Simulation summary

| formula | space group | case | theory | remark | result |
|---|---|---|---|---|---|
| Mg2Sc2Pd | I4/mmm | - | optB88-vdW | - | density of states N(E) averaged over approximately E_F ± 0.2 eV 0.693 states/eV per atom |
| (110)-oriented tetragonal Zr5Zn4Ga surface | P4/mmm | t_film = 4.4 Å | DFT (PBEsol) | - | density of states N(E) averaged over approximately E_F ± 0.2 eV 1.294 states/eV per atom |
| TiMo4S8Se2 | Cm | - | PET-OMat-S (machine-learned potential) | doubtful: it includes the strain energy of another functional's geometry | formation enthalpy -0.88 eV atom⁻¹ |
| (110)-oriented tetragonal Pt3Cu surface | P4/mmm | t_film = 9.7 Å | DFT (PBEsol) | - | surface energy per unit area 2.22 J m⁻² |
| Ge9Si2C | P3m1 | neutral Ge vacancy (site 2 of 9), 48-atom cell, from the pure elements | DFT-LDA | doubtful: it includes the strain energy of another functional's geometry | energy of formation 3.09 eV |
| BiSbS3 | C2/m | - | HSE06+D3 | - | mean layer spacing 9.470 angstrom |
| InGa5Al4P6Sb4 | C2 | - | N12-SX | doubtful: it includes the strain energy of another functional's geometry | In3Al2P3Sb2–Ga3Al2P3Sb2 mixing energy (Imm2 endmembers as reference) -0.006 meV per atom |
| (100)-oriented monoclinic Bi2O2Se surface | C2/c | t_film = 8.3 Å | r2SCAN+D4 | - | CBM depth below vacuum 2.60 eV |